Simulation summary

InBNAs in R3m
functional: PBEsol
bulk modulus: 121 GPa

monoclinic Hf4Zr4C3N5 in Cm, monoclinic, +5.4% shear strain between [100] and [010]
functional: r2SCAN+SOC
density of states within about 0.4 eV of the Fermi level: 0.247 states/eV per atom

hexagonal AgLiSO4 in P63, hexagonal
functional: r2SCAN
mean electron mass: 0.61 m_e

orthorhombic ordered Zr0.5Ti0.5O2 in Pmma, orthorhombic
functional: PBE
volume: 13 Å³/atom

tetragonal NaAgS in I4/mmm, tetragonal
functional: LAK
hole mass (harmonic mean over directions): 1.195 m_e

tetragonal Ba3Y2O6 in I4/mmm, tetragonal
functional: PBEsol
mean electron mass: 1.29 m_e

WMo3S8, sheet, +4.5% uniaxial strain along a shortest lattice vector, other dimensions held
functional: GFN1-xTB (tight binding)
theoretical band gap: 1.1 eV

monoclinic PtNi3SiGe3 in Pm, monoclinic, -2.4% uniaxial strain along [001], other dimensions held
functional: PBE
density of states within about 0.2 eV of the Fermi level: 0.303 states/eV per atom
energy relative to the unstrained cell: 5.532 meV/atom
uniaxial stress, positive in tension: -5.128 GPa

Nb3V3As2 in R32
functional: PBE
remark: without LO-TO splitting
top optical phonon: 282 cm-1

orthorhombic Ru7Rh in Amm2, orthorhombic
functional: GFN1-xTB (tight binding)
volume: 14 Å³/atom

monoclinic TiSnSe4 in P2/m, monoclinic
functional: optB88-vdW
density of states within about 0.2 eV of the Fermi level: 0.306 states/eV per atom

triclinic Ta4O5S5 in P-1, triclinic
functional: SevenNet-0 (machine-learned potential)
volume: 23 Å³/atom

orthorhombic GeSi2O6 in C222, orthorhombic, +0.5% uniaxial strain along [001]
functional: PBE
mean electron mass: 0.54 m_e

hexagonal ordered Pd2Ge0.5Sn0.5 in P-6m2, hexagonal
functional: PBEsol
lattice constant a: 4.401 Å
lattice constant c: 5.570 Å
density: 10.97 g/cm³
mean distance to the nearest neighbour: 2.611 Å

antifluorite Ag2Te in Fm-3m, cubic
functional: r2SCAN+rVV10
theoretical band gap: 0.0 eV
observed: Ag2Te (P21/c): band gap 0.02 eV

Ga2TeS in R-3m
functional: MACE-MPA-0 (machine-learned potential)
energy of formation: -0.3 eV/atom